Simulation summary

ordered Mg0.5Cd0.5Ca4Se5 in P3m1, trigonal by GGA-PBEsol => direction-averaged hole mass mh (harmonic mean) 0.348 mₑ
BiSbTe3, two-dimensional (2D) nanosheet, +0.75% in-plane uniaxial strain perpendicular to the shortest lattice vector by LDA => EA 3.92 eV
GeSSe in P3m1, trigonal by PET-MAD-S 1.6+D3(BJ) (machine-learned potential) => atomic volume 21.1 Å³/atom
MgSnO2 in Imma, orthorhombic, -1.2% [010] uniaxial strain by PBE+D3(BJ) => E_strain 1.629 meV/atom, stress along the uniaxial loading direction (positive for tension) -2.604 GPa
YScInN3 in C2/m, monoclinic, at p = 4 GPa by r²SCAN => cell parameter a 10.36 angstrom, lattice parameter b 4.689 angstrom, lattice parameter c 6.636 angstrom, crystal density 6.318 g/cm3, average nearest-neighbor distance 2.280 angstrom, shortest center-to-vertex distance in the Sc coordination polyhedron 2.234 angstrom
L11 PtPd, (0001) biaxial strain, ε = -2% by EAM (force field) => E_strain 14.48 meV/atom, mean in-plane stress (negative in compression) -8.012 GPa
ZnCd2Hg3S3Te3 in Cm, monoclinic, +1% biaxial (001) strain at constant perpendicular cell length by PET-OMat-S (machine-learned potential) => E_strain 1.733 meV/atom, mean in-plane stress (negative in compression) 0.895 GPa
ordered W0.5Mo0.5Se2, two-dimensional (2D) nanosheet, in-plane εxx = εyy = -0.5% by GGA-PBEsol => theoretical minimum vertical band gap 1.566 eV
Mg4ZnSe5 in C2/m by r²SCAN => direction-averaged hole mass mh (harmonic mean) 0.552 mₑ
IrPtSi2 in Pmc21, orthorhombic, in the IrNiSi2 lattice by r²SCAN => density of states within about 0.2 eV of the Fermi energy 0.179 states/eV per atom
ordered Hf0.4Zr0.6O2 in R-3m, rhombohedral by r2SCAN+rVV10 (remark: doubtful: it includes the strain energy of another functional's geometry) => formation enthalpy -3.85 eV per atom
NiAs-type molybdenum mononitride in P63/mmc, hexagonal by WC => density of states within about 0.2 eV of the Fermi energy 0.464 states/eV per atom, average vF 6.974 10⁵ m/s
cubic perovskite CaNbO3 in Pm-3m, cubic by LDA => density of states within about 0.2 eV of the Fermi energy 0.226 states/eV per atom, modulus of rigidity (Hill average) 70.06 GPa, E_Hill 188.8 GPa, C11 425.3 GPa, C12 97.36 GPa, C44 36.32 GPa
ordered Si0.5Sn0.5 in P3m1, trigonal by PET-MAD-S 1.6 (machine-learned potential) => atomic volume 27.4 Å³/atom
Sr2RuSnO6 in C2/m, monoclinic, (100) biaxial strain, ε = +2% by GGA-PBE => net magnetic moment μ 0.20 μB/atom
ordered Cd0.8Hg0.2Se in P63mc, hexagonal by Stillinger-Weber (force field) => modulus of rigidity (Hill average) 28.40 GPa, E_Hill 72.32 GPa, relative energy vs. the P3m1 ordering with 20% heteroatomic pairs -0.002 meV/atom, Poisson's ratio (Hill) 0.273, aggregate compressional wave velocity VP 3.817 km s⁻¹, transverse sound velocity vt of the polycrystalline aggregate 2.132 km s⁻¹